crystal  space group  case  method  computed lowest direct bandgap [eV]
InGa2P3  P63mc  (10-10) surface, 6.8 Å film  HSE06@PBE  1.976